| crystal | system | method | remark | initial-state O 1s binding energy relative to the average for oxygen in the defect-free film [eV] | initial-state chemical shift of the O 1s XPS binding energy from the same atom's defect-free value [eV] |
|---|---|---|---|---|---|
| amorphous Ga-Zn oxide (Ga:Zn = 1:5) | O atom (bonded to 2 Ga and 1 Zn; 3.72 Å from the defect) at an O vacancy (charge +2; the missing O was bonded to 1 Ga and 3 Zn; nearest metals Zn at 2.2 Å, Zn at 2.4 Å, Zn at 2.8 Å, Ga at 2.9 Å and Ga at 3.1 Å) | DFT (r2SCAN) | not checked against measurements; a learned potential made the glass; includes a lasting rearrangement of the glass; without the cell's charged background, about 0.2 eV higher per unit of positive charge; with the core hole its sign may differ | 0.09 | -0.09 |